compound, system, method, remark, result
reaction Ru(acac)2(CO)2* → Ru(acac)(CO)2* + acac* on Ru(0001) precovered with 5.7 NH per nm², "1.59 nm² cell, acac: acetylacetonate", harmonic transition-state theory on rev-vdW-DF2, "this method missed its lab check on clean surfaces' barriers; DFT didn't follow the whole path; may be too fast, as any rise to the separated fragments isn't counted", log10 of the forward rate coefficient in s⁻¹ at 200 °C 6.0; log10 of the forward rate coefficient in s⁻¹ at 300 °C 7.4; log10 of the forward rate coefficient in s⁻¹ at 400 °C 8.5
reaction MoO(PhEt)* → MoO* + PhEt* on Mo(111), PhEt: ethylbenzene, harmonic transition-state theory on r2SCAN+rVV10//rev-vdW-DF2, the same calculation in rev-vdW-DF2 missed its lab check on barriers, "log10 of the forward rate coefficient in s⁻¹ at 200 °C 5.2; log10 of the forward rate coefficient in s⁻¹ at 300 °C 6.6; log10 of the forward rate coefficient in s⁻¹ at 400 °C 7.6; log10 of the reverse rate constant in s⁻¹ at 300 °C, per site at unit coverages 8.3"